According to r2SCAN meta-GGA, antimony on the tin site in ordered Sn0.125Ge0.25Si0.625 (Amm2) (25% Sb) has a unit-cell parameter a of 3.964 angstrom, a b lattice parameter of 8.041 angstrom, a cell length c of 11.21 angstrom, an average distance from the dopant site to its 4 nearest neighbors of 2.584 angstrom and a lattice volume change on a per-atom basis of -0.220 %.

At the r²SCAN+rVV10 level, Zr2HfTaC2N2 (C2/m) shows a D(E) averaged from about 0.4 eV below to about 0.4 eV above EF of 0.282 states/eV per atom.

According to r²SCAN+rVV10, an ultrathin sheet of Sb6STe8 (Cm) (2 layers) has a calculated Eg (direct) of 0.620 eV.

According to r2SCAN meta-GGA, cobalt on the iron site in a sheet of YFeF6 (16.7% Co) has a net magnetic moment of the simulation cell (spin only) of 29 μB and a highest spin magnetic moment among all atomic sites of 4.184 μB.

According to HSE06 hybrid DFT, a FeCo5Ni12(010) slab (Cmmm) (10.5 Å film) (remark: doubtful: the cells may be in different spin or electronic states, so their differences needn't come from the stated change) has a net magnetization of 1.32 μB/atom.

At the HISS level, a K2AgVSe4(100) slab (Fddd) (5.9 Å film) shows a highest spin magnetic moment among all atomic sites of 2.088 μB.

At the DFT-LDA level, As3Se2 (R-3m) shows a D(E) averaged from about 0.4 eV below to about 0.4 eV above EF of 0.420 states/eV per atom.

According to MACE-MPA-0 (machine-learned potential), a MgNiIn(100) slab (Pnma) (8.5 Å film) has a surface energy σ of 0.92 J/m^2.

At the HISS level, a Zn7Al(100) slab (I4/mmm) (7.7 Å film) (remark: doubtful: it includes the strain energy of another functional's geometry) shows a surface energy σ of 1.07 J/m^2.

At the HSE06 hybrid DFT level, a Cs2CuMnCl6(100) slab (I4/mmm) (14.4 Å film) shows a calculated bandgap energy of 0.00 eV.

At the HISS level, bismuth on the tin site (6-fold site) in AgIn3Sn2S8 (R3m) (1 in 4) shows a D(E) averaged from about 0.4 eV below to about 0.4 eV above EF of 0.050 states/eV per atom.

According to EV93, Pt3Cu5 (Cmmm) has a D(E) averaged from about 0.4 eV below to about 0.4 eV above EF of 0.692 states/eV per atom.